Compound & Case & Method & Remark & Ferroelectric switching barrier [meV per formula unit] \\
\hline
Zn-Hf co-doped wurtzite AlN with 16.7% Zn and 16.7% Hf on the cation sites & (0001) film at -3% biaxial strain, one quasi-random Al32Zn8Hf8N48 cell, lowest unconstrained path found for polarization reversal in 48 formula units & r2SCAN meta-GGA & not checked against measurements & 65.7 \\